| compound | space group | system | theory | remark | computed energy band gap [eV] |
|---|---|---|---|---|---|
| rhombohedral Ag1 Au2 Rh1 Sc4 | R-3m | (11-20)-oriented surface, 9.4 Å thin film | HSE06 | - | 0.00 |
| tetragonal Cd1 Pb4 S5 | I4/m | (001)-oriented surface, 8.8 Å thin film | HSE06 | - | 1.84 |
| CuGePSe | R3m | (11-20) surface, 5.8 Å film | LDA | - | 0.00 |
| MgCd3Te4 | Cm | (010) surface, 11.5 Å film | LDA | - | 1.69 |
| hexagonal Ba1 Cu2 Si1 | P63/mmc | (10-10)-oriented surface, 7.2 Å thin film | HSE06 | - | 0.00 |
| Y6RuRh5 | Cmmm | (010) surface, 7.2 Å film | HSE06 | - | 0.00 |
| monoclinic Cd1 Mg2 Te3 | Cc | (010)-oriented surface, 6.8 Å thin film | HSE06 | - | 2.89 |
| orthorhombic C2 Hf1 Ta2 | Immm | - | HSE06 | - | 0.00 |
| Sr2Sn2ZnCdSb4 | Cm | - | HSE06 | - | 0.00 |
| CsGeBiBr6 | P312 | (11-20) surface, 14.5 Å film | HSE06 | - | 3.56 |
| CaRhSn2 | P21/m | - | PBEsol | - | 0.00 |
| Sr4Au2N | I4/mmm | - | r2SCAN | - | 0.00 |
| orthorhombic O7 Se1 Te2 | Pmn21 | - | r2SCAN | - | 3.61 |
| tetragonal Ni5 Se2 Sn1 | I4/mmm | 2D sheet, 1 monolayer | PBEsol+DMFT | - | 0.00 |
| tetragonal La4 Sn3 Y1 | I4/mcm | (101)-oriented surface, 5.6 Å thin film | HISS | - | 0.00 |
| tetragonal Br5 Cs2 F1 Re1 | I4mm | (100)-oriented surface, 7.5 Å thin film | HISS | not the ground state | 3.74 |